Simulation summary

[r²SCAN + spin-orbit coupling] trigonal ordered Hg0.5Cd0.5Se (space group P3m1, trigonal) (remark: The undoped crystal's own electrons and holes change the coefficient by 10 μV/K or more up to 10¹⁹ per cm³ at 300 K, up to 10¹⁹ at 600 K and up to 10²⁰ at 900 K, and the second set's often at heavier doping and lower temperature too. Those values, of which some even have their sign reversed, hang on the gap, and on giving electrons and holes the same relaxation time. r2SCAN usually makes a gap too narrow. HSE06 gives these bands a gap of 0.47 eV): a-axis electrical conductivity per relaxation time σ/τ of the undoped material at 300 K = 0.26 ×10¹⁸ per Ω m s, a-axis electrical conductivity per relaxation time σ/τ of the undoped material at 600 K = 0.98 ×10¹⁸ per Ω m s, a-axis electrical conductivity per relaxation time σ/τ of the undoped material at 900 K = 2.0 ×10¹⁸ per Ω m s, intrinsic electrical conductivity in the c direction divided by the relaxation time at 300 K = 0.19 ×10¹⁸ per Ω m s, intrinsic electrical conductivity in the c direction divided by the relaxation time at 600 K = 0.79 ×10¹⁸ per Ω m s, intrinsic electrical conductivity in the c direction divided by the relaxation time at 900 K = 1.7 ×10¹⁸ per Ω m s
[r²SCAN + spin-orbit coupling] L12 Al3Sc (remark: The undoped crystal's own electrons and holes change the coefficient by 10 μV/K or more up to 10²¹ per cm³ at 300 K, up to 10²¹ at 600 K and up to 10²¹ at 900 K, and the second set's often at heavier doping and lower temperature too. Those values hang on the overlap, and on giving electrons and holes the same relaxation time. r2SCAN can close a real gap. HSE06 gives these bands no gap): electrical conductivity per relaxation time σ/τ of the undoped material at 300 K = 720 ×10¹⁸ per Ω m s, electrical conductivity per relaxation time σ/τ of the undoped material at 600 K = 720 ×10¹⁸ per Ω m s, electrical conductivity per relaxation time σ/τ of the undoped material at 900 K = 710 ×10¹⁸ per Ω m s
[r²SCAN + spin-orbit coupling] tetragonal Bi2Pd2HfMg (space group I-42d, tetragonal) (remark: The undoped crystal's own electrons and holes change the coefficient by 10 μV/K or more up to 10¹⁹ per cm³ at 300 K, up to 10²⁰ at 600 K and up to 10²⁰ at 900 K, and the second set's often at heavier doping and lower temperature too. Those values hang on the overlap, and on giving electrons and holes the same relaxation time. HSE06 gives these bands no gap): electrical conductivity per relaxation time σ/τ of the undoped material at 300 K = 2.0 ×10¹⁸ per Ω m s, electrical conductivity per relaxation time σ/τ of the undoped material at 600 K = 4.4 ×10¹⁸ per Ω m s, electrical conductivity per relaxation time σ/τ of the undoped material at 900 K = 7.8 ×10¹⁸ per Ω m s
[r²SCAN + spin-orbit coupling] monoclinic GeSb4S7 (space group P21/m, monoclinic) (remark: The undoped crystal's own electrons and holes change the coefficient by 10 μV/K or more up to 10¹⁸ per cm³ at 900 K, and the second set's often at heavier doping and lower temperature too. Those values hang on the gap, and on giving electrons and holes the same relaxation time. r2SCAN usually makes a gap too narrow. HSE06 gives these bands a gap of 1.58 eV): electrical conductivity per relaxation time σ/τ of the undoped material at 600 K = 4e-05 ×10¹⁸ per Ω m s, electrical conductivity per relaxation time σ/τ of the undoped material at 900 K = 0.0036 ×10¹⁸ per Ω m s
[HSE06 + spin-orbit coupling] spinel Zr3N4: electrical conductivity per relaxation time σ/τ of the undoped material at 900 K = 0.00082 ×10¹⁸ per Ω m s
[HSE06 + spin-orbit coupling] monoclinic TiY4O4Se4 (space group C2/m, monoclinic): electrical conductivity per relaxation time σ/τ of the undoped material at 600 K = 0.00014 ×10¹⁸ per Ω m s, electrical conductivity per relaxation time σ/τ of the undoped material at 900 K = 0.011 ×10¹⁸ per Ω m s
[r²SCAN + spin-orbit coupling] Ag2ZnSiO4 (space group Pc) (remark: The undoped crystal's own electrons and holes change the coefficient by 10 μV/K or more up to 10¹⁹ per cm³ at 900 K, and the second set's often at heavier doping and lower temperature too. Those values, of which some even have their sign reversed, hang on the gap, and on giving electrons and holes the same relaxation time. r2SCAN usually makes a gap too narrow. HSE06 gives these bands a gap of 2.18 eV; The holes are so heavy that they may hop rather than move in bands, which the calculation assumes): undoped electrical conductivity over relaxation time along the best-conducting direction at 600 K = 0.0012 ×10¹⁸ per Ω m s, undoped electrical conductivity over relaxation time along the best-conducting direction at 900 K = 0.051 ×10¹⁸ per Ω m s, second-highest principal conductivity over scattering time at 600 K without doping = 0.00098 ×10¹⁸ per Ω m s, second-highest principal conductivity over scattering time at 900 K without doping = 0.043 ×10¹⁸ per Ω m s, intrinsic conductivity per relaxation time σ/τ at 600 K along the least conductive axis = 0.00083 ×10¹⁸ per Ω m s, intrinsic conductivity per relaxation time σ/τ at 900 K along the least conductive axis = 0.036 ×10¹⁸ per Ω m s
[r²SCAN + spin-orbit coupling] tetragonal TaCu2AgS4 (space group P-42m, tetragonal): electrical conductivity per relaxation time σ/τ of the undoped material at 900 K = 3.8e-05 ×10¹⁸ per Ω m s